According to r2SCAN meta-GGA, Y3Mg3AgGa2 in P-62m has a C11 of 111 GPa, a C12 of 32.9 GPa, a C13 of 48.3 GPa, a C33 of 100 GPa and a C44 of 60.5 GPa. At the r2SCAN meta-GGA level, Pd5PtAg4 in P4/mmm shows a C11 of 236 GPa, a C12 of 90.1 GPa, a C13 of 133 GPa, a C33 of 190 GPa, a C44 of 69.2 GPa and a C66 of 27.9 GPa. At the r2SCAN meta-GGA level, TiPd2In2 in Pmmn shows a C44 of 40.8 GPa, a C55 of 40.4 GPa and a C66 of 25.1 GPa. According to r²SCAN+U, BiMg2MnO6 in R3 has a C15 of -10.8 GPa. According to r²SCAN+rVV10, BiAlS in C2/m has a C44 of 2.1 GPa, a C55 of 8.7 GPa, a C66 of 8.5 GPa, a C15 of -8.0 GPa, a C25 of 0.7 GPa and a C35 of 3.4 GPa. At the r2SCAN meta-GGA level, Mn2Se3 in C2/m shows a C44 of 24.0 GPa, a C55 of 27.3 GPa, a C66 of 31.7 GPa, a C15 of -2.0 GPa, a C25 of 6.8 GPa and a C35 of 0.4 GPa. At the r2SCAN meta-GGA level, Sn3(PO4)2 in P21/c shows a C46 of -0.9 GPa. At the r²SCAN+U level, MnCrF4 in P21/c shows a C11 of 130 GPa, a C12 of 76.7 GPa, a C13 of 67.7 GPa, a C22 of 92.9 GPa, a C23 of 67.5 GPa and a C33 of 119 GPa.